optB88-vdW//rev-vdW-DF2 run on reaction dmpd* + O* → CH3C(CH2)CHC(CH2)CH2* + OH* on Ru(10-15), dmpd: 2,4-dimethylpentadienyl (remark: the same calculation in rev-vdW-DF2 missed its lab check) finished: activation barrier from reactants adsorbed at infinite separation = 1.83 eV
RPBE//rev-vdW-DF2 run on cyclo[C(CCH2)CHCH(O)CHCHCH]_ad + O_ad → cyclo[C(CCH)CHCH(O)CHCHCH]_ad + OH_ad on the (111) surface of Mo finished: activation barrier from reactants adsorbed at infinite separation = 0.95 eV